Calculated properties

At the r2SCAN meta-GGA level, a Zn atom (bonded to 5 O at 1.92 to 2.30 Å) in underdense amorphous InGaZnO4 of density 5.53 g/cm³ (defect-free, quenched sample 5) (remark: such values missed their lab check; a learned potential made the glass) shows an electric quadrupole interaction constant C_Q(⁶⁷Zn) of 16.5 MHz and an asymmetry ηQ of the quadrupole coupling tensor of 0.40.